r2SCAN gives O vacancy in the vicinity of the a-InGa3Zn2O8/a-Al2O3 interface (2.0 Å into the amorphous Al2O3 from interface 1) (remark: one site in one model; a metastable level in HSE06; the same calculation in HSE06 missed its lab check) a transition level above valence band of amorphous InGa3Zn2O8 (+1/0) of 1.67 eV. HISS gives missing O atom with N added, near the boundary of amorphous HfO2 on amorphous InGa3Zn2O8 (0.2 Å into the amorphous HfO2 from interface 1) (remark: one site in one model; a metastable level in HSE06; the glass itself may hold the carrier; includes a wider rearrangement of the stack; its depth differs with its charge; the same calculation in HSE06 missed its lab check) a transition level above valence band of amorphous InGa3Zn2O8 (+1/0) of 3.43 eV.